First-principles data

Li1 Pt1 (P-6m2) by r2SCAN → magnetic moment 0.00 μB per atom
Na2 Se2 Zn1 (Ibam) by r²SCAN+rVV10 → magnetic moment 0.00 μB per atom
Ba1 Ge2 Ir2 (I4/mmm) by r²SCAN+rVV10 → magnetic moment 0.00 μB per atom
Se4 Te2 W3 (C2/c) by r²SCAN+rVV10 → magnetic moment 0.00 μB per atom
As3 Na1 Si2 (P42/nmc) by r2SCAN → magnetic moment 0.00 μB per atom
Ca1 Hf1 O3 (R-3) by r2SCAN → magnetic moment 0.00 μB per atom
Cs1 Sc1 Se1 Te1 (P21/m) by r²SCAN+rVV10 → magnetic moment 0.00 μB per atom
Zr12Co15Al32 (R-3m) by r2SCAN → magnetic moment 0.14 μB per atom
Y2Sc2O4(OH)2Se (P63/mmc) by vdW-DF-cx → magnetic moment 0.00 μB per atom
ordered In0.25Al3.75CO4 (Pm) by r2SCAN → magnetic moment 0.00 μB per atom
Ge1 Nb2 Te4 (P2/m) by r²SCAN+rVV10 → magnetic moment 0.00 μB per atom
Cd6 S4 Se4 Sn1 (P-42m) by r²SCAN+rVV10 → magnetic moment 0.00 μB per atom
As2 O4 Sr3 Zn4 (I4/mmm) by HSE06 → magnetic moment 0.00 μB per atom
Li3MgNbO5 (P-1) by r2SCAN → magnetic moment 0.00 μB per atom
Cu8ZnSi (I4/mmm) by r2SCAN → magnetic moment 0.00 μB per atom
Tb6ThSe8 (Cmmm) by r2SCAN (remark: 4f moments left out) → magnetic moment 0.00 μB per atom